GGA-PBEsol predicts that a neutral Si-site vacancy in Sc4SiTe3 (P2/c, monoclinic) (32-atom host supercell) has a density of states within about 0.4 eV of the Fermi level of 0.566 states/eV per atom.
GGA-PBEsol gives a neutral N interstitial in Zr4TiC5 (R-3m) (30-atom cell) a density of states within about 0.4 eV of the Fermi level of 0.185 states/eV per atom.
GGA-PBEsol gives a substitutional C impurity at the B site in YNi3AuB (P-31m, trigonal) (substituted fraction x = 1/6) a density of states within about 0.4 eV of the Fermi level of 0.461 states/eV per atom.
GGA-PBEsol gives a neutral Se vacancy (next to 1 Ca and 5 La) in CaLa3Se4 (Cmmm) (32-atom cell) a density of states within about 0.4 eV of the Fermi level of 0.551 states/eV per atom.
GGA-PBEsol predicts that a substitutional Hf impurity at the La site in La3Pt3Bi4 (I-43d, cubic) (16.7% Hf substitution) has a density of states within about 0.4 eV of the Fermi level of 0.715 states/eV per atom.
HSE06 predicts that V3MnO8 (C2, monoclinic) (remark: not the ground state) has a density of states within about 0.4 eV of the Fermi level of 0.005 states/eV per atom and a largest spin moment on one atom of 3.997 μB.
LDA gives Ru2RhCoAl4 (R-3m, rhombohedral) a density of states within about 0.4 eV of the Fermi level of 0.562 states/eV per atom.
r2SCAN+D3(BJ)-ATM gives a substitutional N impurity at the O site (next to 2 Bi) in BaBi4O6Br2 (I4/mmm, tetragonal) (substituted fraction x = 1/12) a density of states within about 0.4 eV of the Fermi level of 0.149 states/eV per atom.
r²SCAN predicts that a neutral Pd vacancy (12-fold site) in SrPd3P (C2/m) (30-atom cell) has a density of states within about 0.4 eV of the Fermi level of 0.407 states/eV per atom.
r²SCAN predicts that Si substituting for Ge in Cr3GeC (Cmcm) (1 in 6) has a density of states within about 0.4 eV of the Fermi level of 0.584 states/eV per atom, a spin polarisation near the Fermi level of 13.24 % and a largest spin moment on one atom of 1.618 μB.
AM05 predicts that RhCoAl2 (Fm-3m, cubic) has a density of states within about 0.4 eV of the Fermi level of 0.408 states/eV per atom.
optPBE-vdW gives Au substituting for Zn in Zr4ZnInC2 (P-6m2) (1 in 4) a density of states within about 0.4 eV of the Fermi level of 0.575 states/eV per atom.
GGA-PBEsol predicts that Y3Pt12Ga (P4/mmm, tetragonal) has a density of states within about 0.4 eV of the Fermi level of 0.614 states/eV per atom.
HISS predicts that a substitutional O impurity at the F site in ordered Sr0.5Ca0.5F (R-3m, rhombohedral) (25% O substitution) (remark: doubtful: the average over energy may be far from the value at the Fermi level itself, and can even change the other way) has a density of states within about 0.4 eV of the Fermi level of 0.200 states/eV per atom.
GGA-PBEsol gives PdAu (C2/m, monoclinic) (remark: doubtful: the average over energy may be far from the value at the Fermi level itself, and can even change the other way) a density of states within about 0.4 eV of the Fermi level of 0.977 states/eV per atom.
r2SCAN-L gives SrTaIr (P4/nmm, tetragonal) a density of states within about 0.4 eV of the Fermi level of 0.751 states/eV per atom.
optB88-vdW predicts that Ga substituting for Ge (next to 1 Ge and 3 Sn) in Sn2Ge3C (Cm) (1 in 18) has a density of states within about 0.4 eV of the Fermi level of 0.106 states/eV per atom.
LDA predicts that ordered Sc3Ga0.25Al0.75 (P4/mmm, tetragonal) has a density of states within about 0.4 eV of the Fermi level of 1.275 states/eV per atom.
HISS predicts that Pt4PdCu4 (I4/mmm, tetragonal) has a density of states within about 0.4 eV of the Fermi level of 0.394 states/eV per atom.
BEEF-vdW gives a neutral Ga-site vacancy (7-fold site) in HfV6Ga6 (Immm, orthorhombic) (26-atom host supercell) a density of states within about 0.4 eV of the Fermi level of 0.865 states/eV per atom.
N12 gives a neutral Pt-on-Ge antisite defect in Pt5PdGe2Si (Cm, monoclinic) (27-atom host supercell) a density of states within about 0.4 eV of the Fermi level of 0.408 states/eV per atom.
LDA gives a neutral C vacancy in Mo5Ge3C (P63/mcm) (36-atom cell) a density of states within about 0.4 eV of the Fermi level of 0.809 states/eV per atom.
GGA-PBEsol predicts that TiCoGe (Cmc2_1, orthorhombic) has a density of states within about 0.4 eV of the Fermi level of 0.855 states/eV per atom.
r²SCAN gives a substitutional N impurity at the C site (site 5 of 6) in TiMo3Si2C6 (P3m1, trigonal) (substituted fraction x = 1/24) (remark: doubtful: the cells may differ in a second way, such as a distortion that only some of them made, so their differences needn't come from the stated change) a density of states within about 0.4 eV of the Fermi level of 0.397 states/eV per atom.